DFT results

Compound & Space group & Case & Functional & Volume [Å³/atom] \\
\hline
rhombohedral CoLi$_2$Mn$_3$O$_8$ & R3m, rhombohedral & -0.5% biaxial strain in the (0001) plane & DFT-PBEsol & 9.4 \\